DFT results

β-Si3N4(0001) surface terminated with 6.0 NH2 and 6.0 NH per nm², band of the symmetric C-H stretch of CH3 bonded to O (3 modes per cell) at the reacting site after the step N-H* + Hf(OMe)4 → N-Hf(OMe)3* + MeOH, computational cell 1.5 nm² in area; DFT-PBEsol (remark: not checked against measurements; the product may have lower forms); surface-normal component of the infrared intensity per cell: 110 km/mol